formula	case	functional	remark	result
amorphous HfO₂ with 6.7 OH/nm²	reaction O-H* + HfCp(NMe2)3 → O-Hf(C5H5)(NMe2)2* + HNMe2 (HfCp(NMe2)3 = (cyclopentadienyl)tris(dimethylamido)hafnium) at a full inhibitor layer of acetic acid (bound by AcOH + OH* → C2H3O2* + H2O; 6.7 per nm²), less one molecule per cell,, 10 Pa gas pressure, 1.19 nm² cell	transition-state theory on HSE06-D3(BJ)//r2SCAN+rVV10	not checked against measurements; a surface atom is drawn up, over an unknown barrier; from a constrained structure, not a true saddle; one patch of a glass that a learned potential made; other bonds change too; the top may be a constrained point on the way into the layer; with estimated vibrations	log10(k_rev/s⁻¹) at 250 °C -11.1
metal-insulator-metal stack (amorphous HfO₂, TaN(001) electrodes)	N atom (bonded to 5 Ta at 2.22 to 2.45 Å and 1 Hf at 2.36 Å; in the electrode's outer plane) in a stack	r²SCAN	one small model of the interface	Bader charge on N in the ground state -1.80 e
bare Ru(0001) surface	HfCl4 adsorbed on a full inhibitor layer of 2,2,6,6-tetramethyl-3,5-heptanedione (enol) (bound by Hthd → C11H19O2* + ½ H2; 1.9 per nm²), less one molecule per cell,, 1.57 nm² supercell	transition-state theory on rev-vdW-DF2//r2SCAN+rVV10	not checked against measurements; with estimated vibrations	Arrhenius Ea for molecular desorption at 250 °C 2.40 eV; log10(k_des/s⁻¹) for molecular desorption at 150 °C -11.1; log10(k_des/s⁻¹) for molecular desorption at 250 °C -5.6; log10(k_des/s⁻¹) for molecular desorption at 350 °C -1.9
RuO₂(110) from a bare start, with 0.9 O per nm² substituted, each by 2 Cl	reaction O(surface) + 2 HCl(g) → 2 Cl(surface) + H2O(g), 1.18 nm² surface cell	rev-vdW-DF2//r2SCAN+rVV10	not checked against measurements	mean ΔE_rxn from zero up to this coverage -2.33 eV
CN adsorbate on the N/Ti-terminated TiN(100) facet	-	rev-vdW-DF2	-	total net Bader charge summed over the adsorbate atoms -0.79 e; adsorption-induced work function change at a coverage of one adsorbate per 1.07 nm² 0.87 eV; top harmonic vibrational frequency of the adsorbed species 2004 cm⁻¹
zinc-blende AlP	As atom occupying an Al lattice site, charge-neutral	PBEsol (partly with r2SCAN force constants) + T-matrix and Boltzmann transport	the same calculation in r2SCAN missed its lab check; from a small supercell, whose images affect the defect strongly	defect concentration at which κ_latt(300 K) is 10% below its defect-free value 2.3e+18 cm⁻³; defect concentration at which κ_latt(300 K) is 50% below its defect-free value 5.6e+19 cm⁻³
pristine Rh(111)	O atom (bonded to C, and to 2 Rh of the surface) of intact adsorbed HCHO, adsorbate coverage of 1.01 per nm²	r2SCAN on r2SCAN+rVV10 geometries	-	Bader charge on O in the ground state -0.98 e; Bader charge on core-ionised O, counting the hole's positive charge -0.69 e; ΔN_Bader of the adsorbate (core-hole state minus ground state, overestimates charge transfer) 0.77
CHF₃ on an a-Al₂O₃ surface with an OH density of 7.2 nm⁻²	non-dissociative adsorption, θ = 0.90 nm⁻²	ωB97M-V//r2SCAN+rVV10	not checked against measurements; one small patch, and a learned potential made the glass; the surface is metastable, as it has a lower form	E_ads (negative for stable adsorption) -0.51 eV
Si(100)-(2×1) with H-Si-Si-H surface dimers (one H per dimer atom)	pyridine adsorbed, 1.18 nm² supercell	transition-state theory on HSE06-D3(BJ)//r2SCAN+rVV10	not checked against measurements	log10(k_des/s⁻¹) for molecular desorption at 150 °C 12.9
anatase TiO2 with 2 Sr for Ti and 2 O vacancies in 8 formula units	lowest arrangement found, stress-free, space group P-1, the ideal anatase cell's axes a ≤ b	PBEsol on r2SCAN+rVV10 geometries	not checked against measurements; the anatase cell is probably only metastable; the anatase cell is partly reconstructed	a-axis Born effective charge averaged over the Ti atoms 4.86 e; average Z*bb(Ti) 4.44 e; Born effective charge along c averaged over all Ti ions 5.01 e; a-axis Born effective charge averaged over the Sr atoms 2.91 e; average Z*bb(Sr) 2.26 e; Born effective charge along c averaged over all Sr ions 2.81 e
the reaction W(Cp)* → W(cyclo[CCHCHCHCH])* + H* on W(110)	-	optB88-vdW//rev-vdW-DF2	the same calculation in rev-vdW-DF2 missed its lab check	activation energy (Ea) relative to the adsorbed reactant state 0.75 eV
CH₃C(CH)CH₃_ads on iridium (111)	-	rev-vdW-DF2	this method missed its lab check; some starts fell apart, so it may be short-lived	reaction energy of formation from gaseous CH₄ and gaseous H₂ 2.26 eV